Computed values

1. the gas-phase reaction BiCl2(SH) → BiCl2 + SH: a collision-limit estimate on CCSD(T)//PBE0-D3(BJ) (remark: not checked against measurements) log10 of an upper bound on the high-pressure rate constant in s⁻¹ (200 °C) -7.0, log10 of an upper bound on the high-pressure rate constant in s⁻¹ (300 °C) -2.7, log10 of an upper bound on the high-pressure rate constant in s⁻¹ (400 °C) 0.2
2. gas-phase reaction MoFCl4 → MoCl4 + F: a collision-limit estimate on ωB97M-V//PBE0-D3(BJ) (remark: not checked against measurements) log10 of an upper bound on the high-pressure rate constant in s⁻¹ (200 °C) -17.6, log10 of an upper bound on the high-pressure rate constant in s⁻¹ (300 °C) -11.7, log10 of an upper bound on the high-pressure rate constant in s⁻¹ (400 °C) -7.5